Calculated properties

DFT (r2SCAN) run on Ru4GeSi3 in R3, Ga substituting for Ge, 1 in 4 finished: ΔE_sub = -0.2 eV
DFT-PBEsol run on monoclinic Th3B2C3 in P2/m, O_B defect, 1 in 8 finished: ΔE_sub = -2.0 eV
DFT (r2SCAN) run on orthorhombic gallium aluminum antimonide (Ga5Al2Sb7) in Imm2, In_Ga defect (site 1 of 3), 1 in 10 finished: ΔE_sub = 0.0 eV
DFT-PBE run on cubic Al4As3P in P-43m, Zn_Al defect, 1 in 16 (remark: doubtful) finished: ΔE_sub = 1.2 eV